Simulation summary

OPb2Ti6(10-10) [#164], 10.3 Å slab by r2SCAN+rVV10 -> density of states within about 0.2 eV of the Fermi energy 1.021 states/eV per atom
HfTi2RuO8 [Pmmm], V substituting for Ti (site 2 of 2), 1 in 6 by DFT (r2SCAN) (remark: not the ground state) -> cell parameter a 3.074 Å, b lattice parameter 6.541 Å, lattice parameter c 6.576 Å, average bond length at the dopant site (6 nearest neighbors) 1.966 Å, relative change in volume per atom -0.381 %
GaLa5Pd2 [#69] by r2SCAN+SOC -> density of states within about 0.4 eV of the Fermi energy 1.033 states/eV per atom
CoAgCu [P2/m] by DFT-PBEsol -> net magnetic moment μ 0.53 Bohr magnetons per atom
Rb2PdF3Cl [Amm2], (110) surface, 8.9 Å film by DFT-PBEsol -> electron affinity (EA) 3.22 eV
Cu2FeNi [#99] by EAM (force field) -> average volume per atom 11.6 Å3/atom
Cu5Rh2 [#2], Au atom occupying a Cu lattice site (next to 8 Cu and 4 Rh), sublattice concentration 1/20 by r2SCAN+SOC -> density of states within about 0.4 eV of the Fermi energy 0.918 states/eV per atom
HfAu5 [Cmmm], (010) surface, 6.0 Å film by DFT-PBEsol -> surface energy σ 1.14 J m-2
PdPt2Ti2 [#127] by EAM (force field) -> shear modulus (VRH average) 22.06 GPa, Hill Young's modulus E_H 62.80 GPa, stiffness matrix element C11 151.1 GPa, stiffness matrix element C12 138.1 GPa, stiffness matrix element C13 123.5 GPa, stiffness matrix element C33 154.7 GPa
epsilon-Cu3Sn(001) [#59], 14.3 Å slab by r2SCAN+SOC -> density of states within about 0.2 eV of the Fermi energy 0.347 states/eV per atom
alpha-cristobalite silicon dioxide [#92], H atom occupying an O lattice site, sublattice concentration 1/32 by TM -> total spin magnetic moment of the cell 1 Bohr magnetons, largest on-site spin moment 0.280 Bohr magnetons
CoPt3Se6 [R-3] by r2SCAN+rVV10 -> density of states within about 0.4 eV of the Fermi energy 0.418 states/eV per atom
Y3CuO [Cmcm] by DFT (LDA) -> density of states within about 0.4 eV of the Fermi energy 0.786 states/eV per atom
NTaTi3 [#221] by DFT (LDA) -> density of states within about 0.4 eV of the Fermi energy 0.688 states/eV per atom
Al6CoSi2 [#189], Ge atom occupying a Si lattice site, x_Ge = 8.33% by hybrid DFT (HSE06) -> density of states within about 0.4 eV of the Fermi energy 0.201 states/eV per atom
Al6CuTi [#123], Mg atom occupying a Ti lattice site, sublattice concentration 1/4 by AM05 -> density of states within about 0.4 eV of the Fermi energy 0.461 states/eV per atom